Calculated properties

At the HSEsol level, the (100) face of TaFe<sub>2</sub>Pt (space group I-4m2) (slab thickness = 5.6 Å) shows a magnetic moment per atom of 1.30 μ_B/atom.
At the r²SCAN+rVV10 level, La<sub>2</sub>FeAlO<sub>6</sub> (space group I4/m) (remark: not the ground state) shows a magnetic moment per atom of 0.50 μ_B/atom.
According to PBEsol, a (110) film of VPt3Zn2 (about 8 Å thick ({110} on the underlying tetragonal axes), with Au for the outermost Pt) has a magnetic moment per atom of 0.11 μ_B/atom.
At the r2SCAN level, CsRbCdNiF<sub>6</sub> (space group F-43m) (remark: not the ground state) shows a magnetic moment per atom of 0.20 μ_B/atom.
At the PBEsol level, Fe2ErB2 (100) (space group I4/mmm) (3.6 Å thick film) shows a magnetic moment per atom of 1.27 μ_B/atom.
According to HLE17, Li2UBr6 (space group No. 163) (remark: not the ground state) has a magnetic moment per atom of 0.22 μ_B/atom.
At the r2SCAN level, Ni7RhPd2 (space group C2) shows a magnetic moment per atom of 0.71 μ_B/atom.
At the MGGAC level, the (11-20) surface of Fe (space group P6/mmm) (3.8 Å film) shows a magnetic moment per atom of 2.89 μ_B/atom.
According to HSE06, NbVSn<sub>2</sub>S<sub>6</sub>Se<sub>2</sub> (space group Cm) has a magnetic moment per atom of 0.17 μ_B/atom.
In experiments on Co0.5Ni0.5 (alloy, Fm-3m), the saturation moment per atom is 1.14 μB. At the AM05 level, CoNi (space group Pnma) shows a magnetic moment per atom of 1.18 μ_B/atom.
At the PBEsol level, the (010) face of double perovskite In<sub>2</sub>MnNiO<sub>6</sub> (slab thickness = 10.6 Å) shows a magnetic moment per atom of 0.50 μ_B/atom.
According to HSE06, the (110) surface of Hf2MnRh (space group Fm-3m) (11.2 Å film) has a magnetic moment per atom of 0.31 μ_B/atom.
At the PBEsol level, Co<sub>2</sub>Au<sub>10</sub>In<sub>3</sub>Sn (space group Cm) shows a magnetic moment per atom of 0.16 μ_B/atom.
At the HSE06 level, the (10-10) face of D019 Fe<sub>3</sub>Ge (slab thickness = 4.4 Å) shows a magnetic moment per atom of 2.05 μ_B/atom.
At the r2SCAN level, the (010) face of MnFe<sub>2</sub>Ni<sub>3</sub> (space group Amm2) (slab thickness = 6.9 Å) shows a magnetic moment per atom of 2.00 μ_B/atom.
At the PBEsol level, a slab model of the (010) surface of Fe<sub>2</sub>P<sub>2</sub>O<sub>7</sub> (iron(II) diphosphate) (thickness ~12 Å, Sn replacing the outermost Fe atoms) shows a magnetic moment per atom of 0.48 μ_B/atom.
According to PBEsol, the (11-20) face of Mo<sub>3</sub>MnGa<sub>2</sub>C<sub>2</sub> (space group P3m1) (slab thickness = 4.5 Å) has a magnetic moment per atom of 0.33 μ_B/atom.
According to HSE06, the (10-10) face of Fe<sub>6</sub>Ge<sub>2</sub>P (space group P-62m) (slab thickness = 10.9 Å) has a magnetic moment per atom of 1.71 μ_B/atom.
At the r2SCAN level, CuSiF<sub>6</sub> (copper silicofluoride) (space group P-1) shows a magnetic moment per atom of 0.12 μ_B/atom.
According to r²SCAN+D3(BJ), a two-dimensional (2D) nanosheet of VTeI (space group P2<sub>1</sub>/m) (2 layers thick) has a magnetic moment per atom of 0.67 μ_B/atom.
At the PBEsol level, the (11-20) surface of Ti2Co3Al2 (space group R3m) (5.5 Å film) shows a magnetic moment per atom of 0.12 μ_B/atom.
At the PBEsol level, the (110) face of FePt<sub>5</sub>Zn<sub>4</sub> (space group P4/mmm) (slab thickness = 6.0 Å) shows a magnetic moment per atom of 0.37 μ_B/atom.
At the HISS level, YFe<sub>2</sub>BSi (space group I4mm) (remark: doubtful: the run may have ended in a false, metastable or unconverged electronic or spin state) shows a magnetic moment per atom of 1.07 μ_B/atom.
At the r2SCAN level, WTi<sub>3</sub>O<sub>8</sub> (space group Immm) shows a magnetic moment per atom of 0.16 μ_B/atom.